Computed values

M06-SX predicts that Ga5Al3Sb2As6 (Amm2) (remark: doubtful: it includes the strain energy of another functional's geometry) has an energy of mixing from Ga5Al3Sb8 and Ga5Al3As8 in the Amm2 structure of 17.65 meV/atom.